Simulation summary

gaseous SnH2(NMe2)2⁻, doublet, anion of: bis(dimethylamido)dihydridotin; ωB97X-D3(BJ) (remark: the ion is at best metastable); minimum Hirshfeld Nα − Nβ for one terminal H on the central Sn 0.01; maximum integrated Hirshfeld spin density on one terminal H atom directly bound to the central Sn 0.19; minimum Hirshfeld-partitioned net spin population of an N(CH₃)₂ ligand 0.03; highest sum of Hirshfeld atomic spin populations over one dimethylamido ligand 0.25